DFT results

amorphous Si3N4 with 4.3 NH2 and 4.3 NH per nm², reaction N-H* + Ru(dmpd)2 → N-Ru(dmpd)* + Hdmpd (Ru(dmpd)2 = bis(2,4-dimethylpentadienyl)ruthenium) at a full inhibitor layer of acetic acid (bound by AcOH + NH2* → C2H3O2* + NH3; 4.3 per nm²), 1.16 nm² cell
functional: rev-vdW-DF2//r²SCAN+rVV10
remark: not checked against measurements; a higher saddle may lie on the way; a spectator ligand has slipped on or left its metal; its edge-sharing tetrahedra may be unusually reactive; one patch of a glass that a learned potential made; the slab has a lower form
ΔE$_{TS}$ (vs. separated reactants): 2.86 eV
activation barrier from the adsorbed state: 3.53 eV
ΔE$_{TS}$, inhibited minus uninhibited surface, each at its best site: 2.49 eV

non-crystalline In–Ga–Zn oxide with [In]:[Ga]:[Zn] = 1:1:2, O atom (bonded to 1 Ga and 3 Zn at 1.86 to 2.02 Å), no defects, quench #5
functional: r²SCAN with semicore states
remark: such values missed their lab check; a learned potential made the glass
electric quadrupole coupling constant C_Q of the O-17 nucleus: 2.98 MHz

MoO$_2$I$_2$ + N$_2$H$_4$ → MoO(NH$_2$NH)(OH)I$_2$ (addition, gas phase)
functional: ωB97M-V//ωB97X-D3(BJ)
remark: not checked against measurements
enthalpy of the singlet transition state relative to the separated reactants at 298 K: 55.2 kJ/mol

single-atom Nb on a suspended graphene sheet with a 4O-substituted divacancy rim, at its final position after adsorption
functional: r²SCAN+rVV10
atoms-in-molecules (AIM) charge on Nb: 1.54 e
Hirshfeld moment on Nb: 2.00 Bohr magnetons
total magnetization: 3 Bohr magnetons
closest Nb–O distance: 2.03 Å
closest Nb–C distance: 2.10 Å

Ag adatom on free-standing 1H-WSe$_2$ monolayer with a W monovacancy, transition state for permeation through the layer
functional: r²SCAN+rVV10
sheet deformation energy: 0.41 eV

reaction MoO2Cl2(g) + 1/2 chd(g) → Mo(s) + 1/3 C6H6(g) + CO2(g) + 2 HCl(g), chd: 1,3-cyclohexadiene
functional: RPBE//rev-vdW-DF2
remark: this method missed its lab check, putting depositions too far uphill
electronic energy change of the reaction, ΔE: 1.47 eV
reaction Gibbs energy at 200 °C with all gaseous species at partial pressures of 1 bar: 0.22 eV
reaction Gibbs energy at 300 °C with all gaseous species at partial pressures of 1 bar: 0.00 eV
reaction Gibbs energy at 400 °C with all gaseous species at partial pressures of 1 bar: -0.23 eV

unimolecular decomposition MoHF$_4$⁻ → F + MoHF$_3$⁻ in vacuum
functional: ωB97M-V//ωB97X-D3(BJ)
remark: not checked against measurements
ΔE$_{diss}$(0 K): 5.51 eV

the aqueous equilibrium [MnO3(OH)] ⇌ [MnO4]⁻ + H⁺
functional: DLPNO-CCSD(T)/CBS//B3LYP-D4 plus ωB97M-V/SMD solvation with no outer waters and a literature proton hydration energy
remark: the same calculation in ωB97M-V/SMD missed its lab check; the method's mean absolute error on like measurements is 4.4 log units; a large T1 diagnostic
pK_a at 25 °C: -2.0

amorphous InGaZnO$_4$, O atom (of a hydroxyl; neighbours Zn at 2.08 Å (which has 4 O), Ga at 2.13 Å (5 O), In at 2.18 Å (5 O); H at 0.974 Å; 0.97 Å from the defect) at interstitial H (charge +1; as a hydroxyl; nearest metals Zn at 2.5 Å, Ga at 2.5 Å, In at 2.6 Å, In at 3.4 Å and In at 3.4 Å)
functional: r²SCAN with half a core hole
remark: such values missed their lab check; a learned potential made the glass
oxygen K-edge absorption threshold shift ΔE relative to the same atom in the absence of the defect: 2.36 eV
shift in the center of gravity of the O K-edge absorption relative to the same atom without the defect: 0.83 eV

clean (100) surface of MgO, surface Mg atom (bonded to 5 O, and to N of the adsorbate; 0.1 Å above the adsorbate-free surface's top heavy atom) beside intact adsorbed HNMe2, adsorbate coverage of 0.71 per nm²
functional: r²SCAN on r²SCAN+rVV10 geometries
initial-state Bader charge of Mg (no core hole): 1.68 e
Bader atomic charge q(Mg) in the core-hole final state, hole charge counted: 2.27 e

H atom in an interstitial position near the boundary between nitrided SiO$_2$ and 4H-SiC polar faces, 1.0 Å into the amorphous SiO2 from interface 2, the C face, (000-1), of 4H-SiC against nitrided SiO2, bonded to 1 O at charge +1, bonded to 1 O at charge -1
functional: HSE06 hybrid DFT
remark: one site in one model; the H stays a proton, with its electrons on the stack's own atoms
total spin moment in charge state 0: 1 Bohr magnetons
d(H–O), shortest bond of the H atom, q = 0: 0.970 Å
IAO partial charge on H (charge state 0): 0.38 e
largest Hirshfeld-projected spin on any one atom, an C atom, charge state 0: 0.61 Bohr magnetons

gas-phase dissociative electron attachment e⁻ + SiHEt → SiH⁻ + C2H5
functional: ωB97M-V//ωB97X-D3(BJ)
remark: not checked against measurements
thermodynamic threshold (T = 0 K): 1.87 eV